First-principles data

Ca₂Pt₂SiGe₅ (Amm2) by r²SCAN → heat of formation -0.61 eV atom⁻¹
Ba₄Pt₄In₂SnPbGe₈ (I4mm) by MACE-MPA-0 (machine-learned potential) → heat of formation -0.58 eV atom⁻¹